MgO [Fm-3m], Hf on Mg's site, charge +1, 1 unpaired electron | DFT-PBEsol (remark: the force constants are rough; sensitive to a small gap between the defect's levels) | on-site spring constant k_min of hafnium in the most compliant direction 23.0 eV/Å² | middle eigenvalue of the on-site force-constant matrix of Hf 24.4 eV/Å² | on-site IFC of Hf (stiffest axis) 24.4 eV/Å²